First-principles data

Compound; Space group; Case; Functional; Remark; Result
rhombohedral SnCdK2I6; R3, rhombohedral; +1% biaxial strain in the (0001) plane; HSE06; -; strain normal to the (0001) plane -1.342 %
tetragonal CuSrH4; I4/mcm, tetragonal; -; SevenNet-0 (machine-learned potential); -; lowest optical phonon at the zone centre (negative if imaginary) -304.5 cm⁻¹
monoclinic ordered In0.375Ga0.5Al0.125As; Pm, monoclinic; +2% biaxial strain in the (010) plane, other dimensions held; PET-OMat-S (machine-learned potential); -; "energy relative to the unstrained cell 8.241 meV/atom; mean in-plane stress, positive in tension 2.428 GPa"
tetragonal Pb4SbAsBr2; I-4m2, tetragonal; +3% biaxial strain in the (001) plane; r2SCAN; doubtful: the gap is so narrow that the bands may be crossed or inverted; calculated smallest direct gap 0.269 eV
RbTaF6; R-3m; -; OFR2; doubtful; mean electron mass 6.76 electron masses
cubic NbHfSrLiO6; F-43m, cubic; -; PBEsol; -; mean electron mass 0.49 electron masses
tetragonal CoPd2Zr; P4/mmm, tetragonal; -; PBEsol; -; bulk modulus 195 GPa
monoclinic Ga3ZnMg2Sr2Si4; Cm, monoclinic; -; PET-OMat-S (machine-learned potential); -; bulk modulus 50 GPa